| Compound | Space group | System | Method | Result | experiment |
|---|---|---|---|---|---|
| tetragonal ScHfAl | P4/nmm, no. 129 | - | SOGGA | density of states within about 0.2 eV of the Fermi level 0.889 states/eV per atom | - |
| orthorhombic Ti3Os | Immm, no. 71 | - | DFT-r2SCAN | density of states within about 0.2 eV of the Fermi level 1.003 states/eV per atom; mean Fermi velocity 2.736 10⁵ m/s | - |
| black P | - | +4.5% shear strain between [100] and [001] | r2SCAN+rVV10 | density of states within about 0.2 eV of the Fermi level 0.018 states/eV per atom; energy relative to the unstrained cell 7.824 meV/atom; shear stress 2.818 GPa | - |
| trigonal TiPtS3Se | P3m1, no. 156 | - | DFT (LDA) | density of states within about 0.2 eV of the Fermi level 0.808 states/eV per atom; largest spin moment on one atom 0.000 μB | - |
| Ti2MoPt | Fm-3m | - | DFT (LDA) | density of states within about 0.2 eV of the Fermi level 0.413 states/eV per atom; mean Fermi velocity 3.327 10⁵ m/s | - |
| cubic BaSrFe2S6 | Fm-3m, no. 225 | - | HSE12s | density of states within about 0.2 eV of the Fermi level 0.345 states/eV per atom; spin polarisation near the Fermi level -4.36 %; largest spin moment on one atom 4.053 μB | - |
| PtCoO2 | R-3m | - | DFT-PBEsol | density of states within about 0.2 eV of the Fermi level 0.166 states/eV per atom; mean Fermi velocity 6.300 10⁵ m/s | - |
| cubic Laves phase ZrCo2 | - | - | DFT-PBEsol | density of states within about 0.2 eV of the Fermi level 1.238 states/eV per atom; shear modulus (Hill average) 97.08 GPa; Young's modulus (Hill average) 251.9 GPa; elastic constant C11 311.0 GPa; elastic constant C12 155.4 GPa; elastic constant C44 112.6 GPa | C11 = 233 GPa |